Computed values

Ca$_2$Pd$_4$Al$_3$ (Cmce, orthorhombic) | phonons alone in r2SCAN, at 300 K | electronic mean free path ℓ at T = 300 K calculated with r²SCAN: 7.2 nm
Ta$_4$CN (C2/m, monoclinic) | phonons alone in r2SCAN, at 300 K | electronic mean free path ℓ at T = 300 K calculated with r²SCAN: 7.2 nm